First-principles data

crystal; symmetry; system; functional; median speed (heat carriers along the worst direction) [km/s]; median lifetime (heat carriers along the worst direction) [ps]
Cr1 Ga1 Se3; Pnma, orthorhombic; evaluated at temperature T = 300 K; r2SCAN meta-GGA; 1.5; 96